DFT results

potassium tetrahydridozincate (K2ZnH4) [I4/mmm] by PBEsol -> bulk modulus B 25 GPa
HgAt2 [I-42d] by PBEsol -> bulk modulus B 11 GPa
TiV2W [Immm] by MACE-MPA-0 (machine-learned potential) -> bulk modulus B 176 GPa
HfZr4Hg [P4/mmm] by r2SCAN -> bulk modulus B 98 GPa
B2 ScRu [Pm-3m] by r2SCAN -> bulk modulus B 152 GPa
Ta2Co3Al [P4/mmm] by PET-OMat-S (machine-learned potential) -> bulk modulus B 195 GPa
NiCr2TiO6 [R3] by r2SCAN -> bulk modulus B 223 GPa
RhCo3N [Pm-3m] by PET-OMat-S (machine-learned potential) -> bulk modulus B 198 GPa
K2NiCl5 [I4mm], keeping the Rb2NiCl5 lattice by PBEsol -> bulk modulus B 9 GPa
WFe2AuN [P4/mmm] by PET-OMat-S (machine-learned potential) (remark: not the ground state) -> bulk modulus B 174 GPa
W2Nb2C3 [C2/m] by MACE-MPA-0 (machine-learned potential) -> bulk modulus B 252 GPa
ordered SnCdSe0.5Te1.5 [R-3m] by PET-OMAD-S (machine-learned potential) -> bulk modulus B 50 GPa